Computed values

formula & space group & case & functional & remark & result \\
\hline
lanthanum silver nickel oxide La₂Ag₂NiO₄ & P4/mmm & - & r2SCAN meta-GGA & - & magnetic moment per atom 0.00 μ_B/atom \\
weberite-type calcium pyroantimonate & - & - & HSE06 hybrid DFT & - & magnetic moment per atom 0.00 μ_B/atom \\
silver palladium platinum sulfide Ag₂PdPtS₄ & Cmmm & (010) facet & r2SCAN meta-GGA & - & ionization energy 4.09 eV \\
ScPtBe intermetallic & Cmcm & - & r2SCAN meta-GGA & - & density 8.94 g/cm3; energy above the convex hull of competing phases 37 meV per atom; E_coh per atom 5.43 eV/atom; density of states at the Fermi energy 0.52 per eV per atom \\
Bi4Sc2In6Ga4O21 & Cm & - & r2SCAN meta-GGA & - & elastic shear modulus 45 GPa; Young's modulus 122 GPa \\
V₇SbO₂₀ & P1 & - & r²SCAN+rVV10 & - & bulk modulus K 58 GPa \\
Be₁₀O₇N₂ & P3m1 & - & DD-RSH-CAM & - & computed E_g^dir − E_g (DD-RSH-CAM) 1.25 eV \\
Li₂MgGa intermetallic & P4/nmm & (201) facet & r2SCAN meta-GGA & - & E_vac − E_F 3.37 eV \\
Sc₃B₄O & P6₃/mmc & - & r2SCAN meta-GGA & - & cell volume per atom 10.3 Å³/atom \\
K3AgAl4O8 & P21 & - & r²SCAN+rVV10 & - & magnetic moment per atom 0.00 μ_B/atom \\
GeSi₂Se₆ & C2/c & - & HSEsol & - & magnetic moment per atom 0.00 μ_B/atom \\
gold indium telluride AuIn₄Te₂ & P3̄m1 & - & r²SCAN+rVV10 & - & cell volume per atom 29.9 Å³/atom \\
Ba₃AuSn₃₃ intermetallic & R3m & - & r2SCAN meta-GGA & - & wavenumber of the softest optical phonon 32 cm-1; frequency of the highest optical mode at q = 0 neglecting LO–TO splitting 176 cm-1; frequency of Ba vibrating in phase with its periodic images 50 cm-1 \\
IrPTe & P2₁3 & temperature: 300 & Boltzmann equation in r²SCAN & - & average κ_L (r2SCAN, 300 K) 36.3 W m-1 K-1; smallest principal value of the lattice thermal conductivity tensor at 300 K from the Boltzmann transport equation with r²SCAN 36.27 W m-1 K-1; ratio of maximum to minimum directional lattice thermal conductivity at 300 K from the Boltzmann transport equation with the r2SCAN functional 1.00; mean relative phonon linewidth at 300 K (BTE, r2SCAN) 0.20 %; proportion of κ_L due to wave-like phonon tunnelling at 300 K (Boltzmann equation, r2SCAN) 0.00 % \\
ZrRuSe & F-43m & - & HSE06 hybrid DFT & - & computed band gap 0.53 eV \\
zirconium oxide Zr₃O & P6₃22 & - & Meep, on r²SCAN & - & dense-line contrast of the mask 93.0 %; reticle-induced offset in best focus between two pitches 11.5 nm \\
zinc gallium telluride Zn₉Ga₄Te₁₁ & Pm & - & HSE06 hybrid DFT & - & computed smallest direct gap 0.72 eV; computed band-gap energy (incl. SOC) 0.70 eV \\
rhombohedral barium cerate & - & - & r²SCANh, of the electrons alone, at long wavelengths & - & refractive index anisotropy (Δn) 0.039; refractive index n 2.137 \\
lead tin oxide PbSn₃O₈ & P2/m & - & r²SCAN+rVV10 & - & bulk modulus K 194 GPa \\
zinc metagermanate ilmenite & - & temperature: 300, grain: 20 & r2SCAN meta-GGA & - & lattice contribution to the c-axis thermal conductivity at 300 K from Boltzmann transport theory at the r2SCAN level 7.62 W m-1 K-1 \\
hafnium vanadium oxide HfV₃O₈ & Pc & - & r²SCAN+U & - & magnetic moment per atom 0.25 μ_B/atom \\
Ti8NbSi2 & Pbam & - & DFT-LDA & - & cell volume per atom 15.5 Å³/atom \\
magnesium tantalum niobium oxide MgTaNb₂O₃ & P4/mmm & (111) facet & r2SCAN meta-GGA & perhaps lowered by a distortion & surface energy γ 0.10 J m⁻² \\
Fe₈Co₃Pt intermetallic & I4/mmm & (102) facet & r2SCAN meta-GGA & - & surface energy γ 2.76 J m⁻² \\